- NiCu$_{3}$ in No. 59, (0 0 1) surface plane, film thickness 12.9 Å: DFT-LDA work function Φ 5.17 eV
- CaS$_{2}$C$_{2}$O$_{6}$F$_{6}$ in No. 148, sheet, 1 ML: r2SCAN+D3(BJ) (remark: doubtful: two programs disagree under rVV10) electron affinity (EA) 0.91 eV
- TaP (tantalum monophosphide) in No. 109, Mo-on-Ta substitution, sublattice concentration 1/18: BLYP (remark: doubtful: it includes the strain energy of another functional's geometry) substitutional energy 0.69 eV
- SrZnO$_{2}$ (strontium zincate) in No. 33, (1 0 0) surface plane, film thickness 9.4 Å: r²SCAN (remark: doubtful: it includes the strain energy of another functional's geometry) specific surface energy 0.78 J m-2
- Ag$_{2}$In in No. 62, (0 1 0) surface plane, film thickness 4.2 Å: GGA-PBEsol specific surface energy 0.84 J m-2
- Fe$_{2}$P$_{2}$O$_{7}$ (iron(II) diphosphate) in No. 12, Ge-on-P substitution, sublattice concentration 1/6: r²SCAN (remark: doubtful: the reference from which the result counts may be unsound) substitutional energy 0.60 eV
- Ni$_{8}$N in No. 225, (1 1 1) surface plane, film thickness 16.4 Å: PBEsol+DMFT largest local d moment surviving at long times in the paramagnet 0.766 μB, maximum short-time (τ = 0) d-shell moment 1.068 μB, QP mass enhancement 2.515
- Cs$_{2}$MoBr$_{6}$ in No. 225, S-on-Br substitution, sublattice concentration 1/24: r²SCAN density of states N(E) averaged over approximately E$_{F}$ ± 0.4 eV 0.249 states/eV per atom, degree of spin polarisation around E$_{F}$ 99.08 %, net μ$_{spin}$ per cell 7 μB, max. atomic spin moment m$_{s}$ 1.635 μB
- Hf$_{3}$Ti$_{2}$Sb$_{3}$ in No. 193: HSE formation energy -0.62 eV per atom
- VMn3Te8 in R-3m, sheet, 2 layers: vdW-DF-C09 magnetic moment 0.86 μB/atom
- GaAlSe$_{3}$ in No. 36, sheet, 2 layers thick: HISS+SOC electron affinity (EA) 3.78 eV
- ThCuAsO in No. 129, Y-on-Th substitution, sublattice concentration 1/8: r²SCAN substitutional energy 0.37 eV
- Sc$_{6}$Zr$_{2}$O in No. 12, (1 0 0) surface plane, film thickness 17.4 Å: HSE calculated E$_{gap}$ 0.00 eV
- ScAuIn in No. 194, (10-10) surface plane, film thickness 4.1 Å: HSE density of states N(E) averaged over approximately E$_{F}$ ± 0.2 eV 0.439 states/eV per atom
- Ti$_{3}$SnN in No. 63, Mo-on-Ti substitution (15-fold site), sublattice concentration 1/18: GGA-PBEsol density of states N(E) averaged over approximately E$_{F}$ ± 0.4 eV 0.635 states/eV per atom
- NiAs-type SnCu in No. 194, Ni-on-Cu substitution, sublattice concentration 1/16: r2SCAN+rVV10 substitutional energy -0.55 eV
- GaAlS$_{2}$Se in No. 8: PBEsol+D3(BJ) (remark: doubtful: it includes the strain energy of another functional's geometry) formation energy -0.82 eV per atom
- LaIr$_{2}$B$_{2}$N in No. 139, Rh-on-Ir substitution, sublattice concentration 1/10: r²SCAN substitutional energy -0.05 eV
- Ni$_{3}$InSnSe$_{2}$ in No. 166, neutral Sn-on-In antisite defect, cell size N$_{atoms}$ = 28: vdW-DF-cx density of states N(E) averaged over approximately E$_{F}$ ± 0.4 eV 0.564 states/eV per atom
- TaNi$_{4}$P$_{2}$ in No. 136, (0 0 1) surface plane, film thickness 7.0 Å: PBEsol+DMFT calculated E$_{gap}$ 0.00 eV
- Hf$_{3}$ZrBi$_{2}$As$_{2}$ in No. 156, (11-20) surface plane, film thickness 7.8 Å: GGA-PBEsol density of states N(E) averaged over approximately E$_{F}$ ± 0.2 eV 0.681 states/eV per atom
- Mg$_{2}$AgInS$_{4}$ in No. 8, neutral S vacancy (next to 1 Ag, 2 In and 1 Mg), cell size N$_{atoms}$ = 32: r²SCAN average nearest-neighbor outward relaxation at the defect site 0.223 Å, largest displacement of a host atom 1.226 Å
- FrZnBi in No. 187: GGA-PBEsol V/N 38.9 A^3/atom
- MnSn in No. 191, (10-10) surface plane, film thickness 12.3 Å: HSE (remark: doubtful: it includes the strain energy of another functional's geometry) specific surface energy 0.49 J m-2
- Cs$_{4}$CuNi$_{3}$As$_{4}$ in No. 1: GGA-PBEsol formation energy -0.32 eV per atom
- Pd10Au2SbAs in I4/mmm: SevenNet-l3i5 (machine-learned potential) V/N 17.1 A^3/atom
- CsMg$_{4}$Bi$_{3}$ in No. 123, neutral Bi vacancy (4-fold site), cell size N$_{atoms}$ = 32: r²SCAN average nearest-neighbor outward relaxation at the defect site -0.147 Å, largest displacement of a host atom 0.148 Å
- CoNi$_{2}$Al$_{4}$ in No. 166, (0001) surface plane, film thickness 6.5 Å: HISS work function Φ 4.70 eV
- NbTe$_{4}$ (niobium tetratelluride) in No. 124, (1 0 0) surface plane, film thickness 6.5 Å: BEEF-vdW specific surface energy 0.17 J m-2
- TiSiO$_{4}$ (titanium orthosilicate) in No. 216: HSE formation energy -3.04 eV per atom
- Ru$_{4}$Ir$_{4}$Ni in No. 139, (0 0 1) surface plane, film thickness 7.5 Å: r²SCAN specific surface energy 3.13 J m-2
- In$_{4}$GaTe$_{3}$Se$_{2}$ in No. 166, (11-20) surface plane, film thickness 8.4 Å: HSE (remark: doubtful: it includes the strain energy of another functional's geometry) specific surface energy 0.15 J m-2